DFT results

Task: estimate the DFT-PBEsol result for Fe3Ni5 (P2/m) (remark: doubtful: it includes the strain energy of another functional's geometry).
Answer: enthalpy of formation 0.00 eV per atom

Task: estimate the MACE-MPA-0 (machine-learned potential) result for the iron nickel boride FeNiB2 (No. 11).
Answer: enthalpy of formation -0.29 eV per atom

Task: estimate the r2SCAN+D3(BJ) result for In5AlAs2Sb4 (No. 6) (remark: doubtful: it includes the strain energy of another functional's geometry).
Answer: enthalpy of formation -0.25 eV per atom

Q: What does DFT-PBE give for ordered In0.5GaAl0.5O3 (No. 8) (remark: doubtful: it includes the strain energy of another functional's geometry)?
A: The enthalpy of formation is -2.11 eV per atom.

Task: estimate the DFT (r2SCAN) result for the yttrium bismuth chloride YBi3Cl12 (No. 229).
Answer: enthalpy of formation -1.41 eV per atom

Q: What does PET-OMat-S (machine-learned potential) give for Cd4Mg4Se3Te5 (Pm)?
A: The enthalpy of formation is -0.76 eV per atom.

When Ta2O5 (phase not stated) is measured, the formation enthalpy is -2100 kJ/mol, or -3.1 eV/atom (298 K).
Q: What does DFT (r2SCAN) give for the tantalum oxide Ta2O5 (No. 65) (remark: doubtful: it includes the strain energy of another functional's geometry)?
A: The enthalpy of formation is -3.10 eV per atom.

Task: estimate the MACE-MPA-0 (machine-learned potential) result for intermetallic Zn3InAl6 (No. 1).
Answer: enthalpy of formation 0.08 eV per atom

Q: What does MACE-MPA-0 (machine-learned potential) give for ordered In0.5Al1.5O3 (No. 146)?
A: The enthalpy of formation is -2.75 eV per atom.

Task: estimate the MACE-MPA-0+D3(BJ) (machine-learned potential) result for KLaC2O6 (No. 8).
Answer: enthalpy of formation -2.35 eV per atom

In experiments on CuO (C2/c), the formation enthalpy is -37.1 kcal/mol (298 K).
Task: estimate the DFT (LDA) result for the copper oxide CuO (No. 186) (remark: doubtful).
Answer: enthalpy of formation -0.61 eV per atom

Q: What does DFT (r2SCAN) give for PbSn4Se5 (I4/mmm)?
A: The enthalpy of formation is -0.46 eV per atom.